{"compound": "HfSnO4", "space_group": "#65", "method": "DFT (PBE)", "Hill shear modulus [GPa]": 90.84, "VRH Young's modulus [GPa]": 233.2}
{"compound": "ScP2S4I", "space_group": "#123", "method": "PET-MAD-S 1.6 (machine-learned potential)", "E_form [eV per atom]": -0.56}
{"compound": "MoNbTe4", "space_group": "#187", "method": "DFT (PBEsol)", "density of states N(E) averaged over approximately EF ± 0.2 eV [states/eV per atom]": 0.569}
{"compound": "Pb4Zn2SeTe5", "space_group": "#6", "system": "-0.5% uniaxial strain along [100]", "method": "DFT (PBE)", "V/N [Å^3/atom]": 34.5}